Formula	Space group	Case	Method	Result
tetragonal TaPt	P4/mmm, no. 123	-	MS2	volume per atom 15.8 Å³/atom
rhombohedral RbRhSe₂	R-3m, no. 166	in the unit cell of CsRhSe₂	DFT (PBEsol)	calculated VBM–CBM gap 0.64 eV